Computed values

clean TiN(100) surface, C atom (bonded to 3 H and Si; one of 3 alike) of intact adsorbed trimethyl(pyrrolidino)silane, areal coverage of 0.86 per square nanometer
functional: RPBE ΔSCF on r²SCAN+rVV10 geometries
remark: its lab check passed, but had no case like this; the hole is probably overscreened in this small cell
binding energy of the C 1s photoemission line (zero at the Fermi level, calibrated using one measured line): 285.56 eV

amorphous SiO2 bearing 4.1 OH groups per square nanometer, C atom (in C7H6O; bonded to H and 2 C; one of 5 alike) of reacted benzaldehyde (inserted into a surface Si-O bond), areal coverage of 0.69 per square nanometer
functional: PBEsol ΔSCF on r²SCAN+rVV10 geometries
remark: its lab check passed, but had no case like this; one small patch, and a learned potential made the glass; the surface is metastable, as it has a lower form; other products may be lower
C 1s XPS peak position on a binding-energy scale zeroed at the adsorbate-free surface's vacuum level and calibrated with one measured line: 290.19 eV

gaseous methanesulfonic acid (MeSO3H), C atom (bonded to 3 H and S), isolated molecule
functional: RPBE ΔSCF on r²SCAN+rVV10 geometries
E_B(C 1s) (E_vac = 0, calibrated to one experimental line): 292.01 eV
ΔBE(C 1s) vs. gas-phase CH4 (reference C bonded to 4 H): 1.17 eV

clean Mo(110), C atom (in C5H15N2Si; bonded to 3 H and Si) of reacted SiMe2(NMe2)2 (split into C5H15N2Si (on Mo) and CH3 (on Mo)), areal coverage of 0.89 per square nanometer
functional: RPBE ΔSCF on r²SCAN+rVV10 geometries
remark: its lab check passed, but had no case like this; other products may be lower
binding energy of the C 1s photoemission line (zero at the Fermi level, calibrated using one measured line): 284.00 eV

Ru(0001) slab with an ordered (2×2) overlayer of O adatoms in threefold hcp positions (¼ monolayer), C atom (bonded to 3 H and Si; C-Si 1.86 Å; one of 2 alike) of intact adsorbed SiMe3(NEt2), areal coverage of 0.99 per square nanometer
functional: PBEsol ΔSCF on r²SCAN+rVV10 geometries
remark: its lab check passed, but had no case like this; the hole is probably overscreened in this small cell
binding energy of the C 1s photoemission line (zero at the Fermi level, calibrated using one measured line): 284.24 eV

clean Rh(111), C atom (bonded to 3 H and C; one of 2 alike) of intact adsorbed AlMe2(OiPr), areal coverage of 1.01 per square nanometer
functional: RPBE ΔSCF on r²SCAN+rVV10 geometries
remark: its lab check passed, but had no case like this; partly dissociated, with a bond stretched by over 18%; at best metastable, as a reacted form is lower
binding energy of the C 1s photoemission line (zero at the Fermi level, calibrated using one measured line): 284.33 eV

hydroxylated (0001) surface of α-Al2O3 with a bridging OH density of 15.3 nm⁻², C atom (in C13H17HfO; bonded to H and 2 C; one of 3 alike) of the adsorbed product of the step O-H* + Hf(MeCp)2Me(OMe) → O-Hf(MeCp)2(OMe)* + CH4, areal coverage of 0.73 per square nanometer
functional: r²SCAN ΔSCF on r²SCAN+rVV10 geometries
remark: its lab check passed, but had no case like this; the product may have lower forms
C 1s XPS peak position on a binding-energy scale zeroed at the adsorbate-free surface's vacuum level and calibrated with one measured line: 287.12 eV

clean RuAl(110) surface, C atom (bonded to H, C and N, and to Ru of the surface; one of 2 alike) of intact adsorbed pyrrole, areal coverage of 1.00 per square nanometer
functional: RPBE ΔSCF on r²SCAN+rVV10 geometries
remark: its lab check passed, but had no case like this
binding energy of the C 1s photoemission line (zero at the Fermi level, calibrated using one measured line): 284.93 eV

pristine C54 TiSi2(001), C atom (bonded to H, C and N) of intact adsorbed pyrrole, areal coverage of 0.64 per square nanometer
functional: RPBE ΔSCF on r²SCAN+rVV10 geometries
remark: its lab check passed, but had no case like this; the thin slab distorts; the surface is metastable, as it has a lower form
binding energy of the C 1s photoemission line (zero at the Fermi level, calibrated using one measured line): 285.14 eV

hydroxylated monoclinic HfO2(-111), with 2.3 terminal OH and 2.3 bridging OH per nm², C atom (bonded to 3 H and C; one of 4 alike) of intact adsorbed Si(OEt)4, coverage 0.76 per nm²
functional: r²SCAN ΔSCF on r²SCAN+rVV10 geometries
remark: its lab check passed, but had no case like this
C 1s XPS peak position on a binding-energy scale zeroed at the adsorbate-free surface's vacuum level and calibrated with one measured line: 289.73 eV

β-Si3N4(0001) surface with 6.0 NH2 and 6.0 NH groups per nm², C atom (in C8H11O2Si; bonded to 2 C and Si) of the adsorbed product of the step N-H* + SiPh(OMe)3 → N-SiPh(OMe)2* + MeOH, areal coverage of 0.67 per square nanometer
functional: r²SCAN ΔSCF on r²SCAN+rVV10 geometries
remark: its lab check passed, but had no case like this; the product may have lower forms
C 1s XPS peak position on a binding-energy scale zeroed at the adsorbate-free surface's vacuum level and calibrated with one measured line: 288.48 eV

bare Co(0001), C atom (bonded to O and Mo; one of 3 alike) of intact adsorbed Mo(CO)6, coverage 1.19 per nm²
functional: RPBE ΔSCF on r²SCAN+rVV10 geometries
remark: its lab check passed, but had no case like this; at best metastable, as a reacted form is lower
binding energy of the C 1s photoemission line (zero at the Fermi level, calibrated using one measured line): 285.67 eV

AlN(10-10) with one NH2 adsorbed at each top-layer Al site and one H at each top-layer N site, C atom (in C3H9AlNO; bonded to 3 H and C; one of 2 alike) of the adsorbed product of the step N-AlMe(OiPr)* + NH3 → N-Al(NH2)(OiPr)* + CH4 (earlier: AlMe2(OiPr) monomer binds at N-H and loses Me as CH4), areal coverage of 1.08 per square nanometer
functional: r²SCAN ΔSCF on r²SCAN+rVV10 geometries
remark: its lab check passed, but had no case like this; the product may have lower forms
C 1s XPS peak position on a binding-energy scale zeroed at the adsorbate-free surface's vacuum level and calibrated with one measured line: 289.37 eV

clean Ir(111), C atom (bonded to 2 H and 2 C) of intact adsorbed CpH, areal coverage of 0.98 per square nanometer
functional: PBEsol ΔSCF on r²SCAN+rVV10 geometries
remark: its lab check passed, but had no case like this
binding energy of the C 1s photoemission line (zero at the Fermi level, calibrated using one measured line): 284.05 eV

clean NiAl(110) surface, C atom (in CO; bonded to O, and to Ni of the surface) of reacted COS (split into CO (on Ni) and S (on Al and Ni)), areal coverage of 1.08 per square nanometer
functional: RPBE ΔSCF on r²SCAN+rVV10 geometries
remark: its lab check passed, but had no case like this; other products may be lower
binding energy of the C 1s photoemission line (zero at the Fermi level, calibrated using one measured line): 286.01 eV

bare amorphous InGaZnO4, C atom (bonded to 3 H and In; C-In 2.16 Å) of intact adsorbed (3-dimethylaminopropyl)dimethylindium, coverage 0.86 per nm²
functional: HSE06 ΔSCF on r²SCAN+rVV10 geometries
remark: its lab check passed, but had no case like this; one small patch, and a learned potential made the glass; partly dissociated, with a bond stretched by over 18%; at best metastable, as a reacted form is lower
C 1s XPS peak position on a binding-energy scale zeroed at the adsorbate-free surface's vacuum level and calibrated with one measured line: 290.20 eV

4H-SiC(0001), with one OH on each top Si atom, C atom (in C8H26N4Zr; bonded to 3 H and N; one of 8 alike) of reacted Zr(NMe2)4 (turned into C8H26N4Zr (with H2 from the slab, on O)), coverage 1.02 per nm²
functional: HSE06 ΔSCF on r²SCAN+rVV10 geometries
remark: its lab check passed, but had no case like this; an idealized termination; other products may be lower
C 1s XPS peak position on a binding-energy scale zeroed at the adsorbate-free surface's vacuum level and calibrated with one measured line: 290.41 eV
ΔE_B(C 1s) relative to the substrate line: 2.56 eV

Si(100)-(2×1) with the dangling bond of every dimer atom saturated by one H, C atom (in C10H14IrO4; bonded to H and 2 C; one of 2 alike) of the adsorbed product of the step Si-H* + Ir(acac)3 → Si-Ir(acac)2* + Hacac, areal coverage of 0.85 per square nanometer
functional: PBEsol ΔSCF on r²SCAN+rVV10 geometries
remark: its lab check passed, but had no case like this; the product may have lower forms
C 1s XPS peak position on a binding-energy scale zeroed at the adsorbate-free surface's vacuum level and calibrated with one measured line: 289.10 eV

gaseous isopropoxodimethylaluminium (AlMe2(OiPr)), C atom (bonded to 3 H and Al; one of 2 alike), gas phase, single molecule
functional: RPBE ΔSCF on r²SCAN+rVV10 geometries
remark: its lab check passed, but lacked some of these elements
E_B(C 1s) (E_vac = 0, calibrated to one experimental line): 289.52 eV
ΔBE(C 1s) vs. gas-phase CH4 (reference C bonded to 4 H): -1.32 eV

gaseous triethylarsine (AsEt3), C atom (bonded to 2 H, C and As; one of 3 alike), gas phase, single molecule
functional: PBEsol ΔSCF on r²SCAN+rVV10 geometries
remark: its lab check passed, but lacked some of these elements
E_B(C 1s) (E_vac = 0, calibrated to one experimental line): 290.04 eV
ΔBE(C 1s) vs. gas-phase CH4 (reference C bonded to 4 H): -0.80 eV